Simulation summary

compound & symmetry & system & functional & remark & result & measured \\
\hline
AlW$_2$Ti$_2$C$_3$ & P3m1, trigonal & - & DFT-r2SCAN & - & density of states within about 0.4 eV of the Fermi level 0.279 states/eV per atom & - \\
Ti2NbN3 & I4/mmm & (001) surface, 19.4 Å film & PET-OMat-S (machine-learned potential) & - & surface energy 1.17 J/m2 & - \\
FeBC(10-10) slab & P6$_3$mc, hexagonal & 4.7 Å slab & DFT-PBE & doubtful: the cells may differ in a second way, such as a distortion that only some of them made, so their differences needn't come from the stated change & density of states within about 0.2 eV of the Fermi level 0.506 states/eV per atom; spin polarisation near the Fermi level -32.64 %; largest spin moment on one atom 2.513 μB & - \\
TaK$_3$Sb$_2$O$_9$ & Cmmm, orthorhombic & - & DFT-PBEsol & doubtful & hole mass (harmonic mean over directions) 1.201 m_e & - \\
Bi$_3$Sr$_2$K$_5$ & I4/mmm, tetragonal & - & DFT-PBEsol & - & bulk modulus 15 GPa & - \\
β-GaSe & P63/mmc & sheet, 1 layer & HSE06@PBE & - & electron affinity 3.46 eV & GaSe (phase not stated): electron affinity = 3.35 eV \\
InGa3P2Sb2 & Cm & - & DFT-PBEsol & - & volume 25.6 Å³/atom & - \\
CoMgGeO$_4$ & Imma, orthorhombic & Vac$_\text{O}$ (q = 0) (next to 1 Co, 1 Ge and 2 Mg), periodic cell with 28 atoms & BLYP & - & net spin moment of the cell 0.000 μB; largest spin moment on one atom 2.532 μB & - \\
CdI2-type PtSe$_2$ & - & atomically thin sheet, 4-layer slab & optB88-vdW & - & density of states at the Fermi level 0.199 states/eV per atom & - \\
Cr$_2$MgS$_4$ & Fd-3m, cubic & Pd$_\text{Cr}$, with 12.5% palladium & DFT-PBEsol & - & net spin moment of the cell 20.04 μB; largest spin moment on one atom 2.887 μB & - \\
Ga$_3$In$_2$P$_5$(100) slab & Imm2, orthorhombic & 8.0 Å slab & WC & - & electron affinity 3.91 eV & - \\
hcp Sc & P63/mmc & (0001) surface, 20.3 Å film & DFT (LDA) & - & density of states within about 0.2 eV of the Fermi level 2.182 states/eV per atom & - \\